aniline adsorbed on α-cristobalite SiO2(101) with 4.9 F per nm², associative (non-dissociative) adsorption at 0.61 nm⁻²; HSE06-D3//r2SCAN+rVV10 (remark: not checked against measurements); E_ads (negative for stable adsorption) -0.51 eV